Computed values

DFT (LDA) predicts that the (010) face of Ca3Au (space group Pnma, #62) (9.7 Å thick) has a work function of 2.79 eV.
DFT (LDA) predicts that the (10-10) face of silicon carbide (space group P6_3/mmc, #194) (12.4 Å thick) has a work function of 6.05 eV. When SiC (phase not stated) is measured, the work function is 3.5 eV (effective Richardson value, thermionic emission).
DFT (r2SCAN) gives a (111)-oriented slab of rhodium (approximately 11 Å thick, with Pt on the outermost Rh sites) a work function of 5.52 eV.
DFT (r2SCAN) gives neutral Bi on the Te site (site 7 of 9) in a sheet of Bi5SbTe9 (calculated in a cell of 30 atoms) (remark: doubtful) a work function of 5.44 eV.